| Formula | Symmetry | System | Method | Remark | Result | experimental value |
|---|---|---|---|---|---|---|
| ordered Cs0.25K0.25Na0.5 | P4/mmm, #123 | - | PBE+D3(BJ) | - | calculated bandgap 0.00 eV | - |
| HfPtS2Se2 | Pm | Sb substituting for Se (next to 2 Hf and 1 Pt), 1 in 8 | PBE | doubtful: it includes the strain energy of another functional's geometry | substitution energy 1.39 eV | - |
| Fe3Co2Ni | Cmmm | (100) surface, 3.8 Å film | PBEsol | - | total magnetic moment per atom 2.14 μ_B/atom | - |
| LaCuGa3 | I4mm, #107 | Ag replacing Cu (Ag(Cu)), 1 of 5 replaced | PBEsol | - | density of states N(E) averaged over approximately EF ± 0.4 eV 0.322 states/eV per atom | - |
| GaAlB2N4 (010) surface | Cm, #8 | slab thickness = 4.2 Å | PBE0@PBE | - | electron affinity (EA) 3.18 eV | - |
| Ru2B3 | P63/mmc | (10-10) surface, 7.5 Å film | PBEsol | - | specific surface energy 2.89 J/m² | - |
| Cu2O | Cmme, #67 | N replacing O (N(O)), +2.4% biaxial strain in the (110) plane, 1/8 doping | PBE | - | substitution energy 2.48 eV | - |
| NiCuAl (11-20) surface | P3m1, #156 | slab thickness = 5.3 Å | r²SCAN | - | density of states N(E) averaged over approximately EF ± 0.2 eV 0.515 states/eV per atom | - |
| W2B | I4/mcm, #140 | - | PBEsol | - | density of states N(E) averaged over approximately EF ± 0.4 eV 0.540 states/eV per atom | - |
| TaWS2Se2 | P3m1, #156 | neutral S self-interstitial (S(i)), 24 atoms per supercell, pure elements as reference | r2SCAN+rVV10 | - | defect formation enthalpy ΔHf 1.58 eV | - |
| ZrSnS4 | P-3m1, #164 | vanadium replacing Zr, 1 of 4 replaced | r²SCAN | doubtful: it includes the strain energy of another functional's geometry | substitution energy 3.04 eV | - |
| MoReNi4 | C2/m | (100) surface, 15.3 Å film | PBE | - | density of states N(E) averaged over approximately EF ± 0.2 eV 0.909 states/eV per atom | - |
| alpha-AgAlO2 (11-20) surface | - | slab thickness = 5.8 Å | PBEsol | - | calculated lowest direct bandgap 1.518 eV | - |
| rutile VO2 (100) surface | - | slab thickness = 9.1 Å | PBEsol | - | specific surface energy 0.70 J/m² | - |
| GeSnO4 | Cmmm | (010) surface, 13.1 Å film | HSE06@PBE | - | calculated lowest direct bandgap 2.586 eV | - |
| In2GaAlO6 | P-6m2, #187 | Sn replacing In (Sn(In)), 1 of 6 replaced | PBEsol | - | unit cell dimension a 3.296 Å; c-axis length 12.11 Å; mean dopant–neighbour distance over the 6 closest atoms 2.118 Å; per-atom volume change ΔV/V0 1.198 % | - |
| CoNi3Si8 | Pm-3m, #221 | Zn replacing Si (Zn(Si)), 1 of 16 replaced | revPBE | - | density of states N(E) averaged over approximately EF ± 0.4 eV 0.222 states/eV per atom | - |
| ordered Sn0.5Si0.5 (100) surface | Pmma, #51 | H-passivated thin film, t = 10.5 Å | PBE | - | electron affinity (EA) 3.68 eV | - |
| MnBi2Se2Te2 | R-3m, #166 | free-standing 2D crystal, layer number N = 1 | PBE | - | highest spin magnetic moment among all atomic sites 4.225 Bohr magnetons | - |
| ordered Si0.25Ge0.75O2 | Immm, #71 | - | LDA | - | energy relative to the composition-weighted average of SiO2 and GeO2 in their P42/mnm forms 15.83 meV/atom | - |
| TlBiS2 | R-3m | neutral Bi-on-Tl antisite, 28-atom cell, from the pure elements | revPBE | doubtful: it includes the strain energy of another functional's geometry | defect formation enthalpy ΔHf 1.14 eV | - |
| WTe2 | - | Sb replacing Te (Sb(Te)) in a sheet, in-plane strain εxx = εyy = +1%, 4.17% Sb | PBEsol | doubtful | workfunction 4.80 eV | - |
| Au2Ni3Sn2 (001) surface | C2/m, #12 | slab thickness = 10.0 Å | AM05 | - | density of states N(E) averaged over approximately EF ± 0.2 eV 0.746 states/eV per atom | - |
| ordered GaP0.6As0.4 (11-20) surface | R3m, #160 | slab thickness = 7.9 Å | HSE03 | - | calculated lowest direct bandgap 2.181 eV | GaP0.6As0.4 (alloy, F-43m): smallest direct gap = 2.16 eV (polycrystal, 1e+17 carriers per cm³, 300 K, electroreflectance) |